First-principles data

compound & space group & method & bulk elastic modulus [GPa] \\
\hline
Na2MgH4 & Cmce, #64 & r²SCAN+rVV10 & 32 \\